First-principles data

Q: What does r2SCAN+rVV10 give for an O vacancy with added H near the interface of amorphous HfO2 on monolayer WSe2 (2.0 angstroms inside the HfO₂ (amorphous) from interface 1) (remark: one site in one model; shallow levels aren't counted; the passivant doesn't stay bonded at the defect; a nearby site is lower; a lower state of another sort isn't counted; includes a wider rearrangement of the stack)?
A: The most stable charge state for EF at the valence band maximum of monolayer WSe₂ is 3 e and the ground-state defect charge q with εF at the monolayer WSe₂ conduction-band minimum is 1 e.